Calculated properties

## U₃Ir₄Ge₄ (No. 71)
GGA-PBEsol results
theoretical band gap: 0.00 eV